First-principles data

Formula & Case & Functional & Remark & Result \\
\hline
near-interfacial V_O in an amorphous HfO$_{2}$/Al$_{2}$O$_{3}$ bilayer, both layers amorphous & 1.9 Å into the amorphous HfO2 from interface 1, at a site bonded to 3 Hf & HSE06 & one site in one model & net magnetic moment (spin only) in charge state -2 0.00 μ_B; d(Hf–Hf), shortest across the vacancy in the -2 charge state 3.31 Å \\
interstitial oxygen near the interface between SiO$_{2}$ and Si(110) & 5.7 Å into the amorphous SiO2 from interface 2, bonded to 1 H + 1 O at charge 0, bonded to 1 H + 1 Si at charge -2 & HSE06 & one site in one model & net magnetic moment (spin only) in charge state -2 0.00 μ_B; shortest bond length of the O atom, to H, charge state -2 1.090 Å; IAO charge of the O atom, charge state -2 -0.92 e \\
interstitial H in the near-interface region of the SiO$_{2}$/GaN(1-100) system & 1.3 Å into the GaN from interface 2, bonded to 1 N at charge +1, bonded to 3 Ga at charge -1 & HSE06 & one site in one model & net magnetic moment (spin only) in charge state +1 0.00 μ_B; shortest bond length of the H atom, to N, charge state +1 1.004 Å; IAO charge of the H atom, charge state +1 0.27 e \\
N_O + H near the interface of amorphous HfO$_{2}$ on amorphous InGa$_{3}$Zn$_{2}$O$_{8}$ & 2.3 Å into the amorphous InGa3Zn2O8 from interface 1 & HSE06 & one site in one model; the passivant doesn't stay bonded at the defect; its depth differs with its charge & net magnetic moment (spin only) in charge state +4 0.00 μ_B \\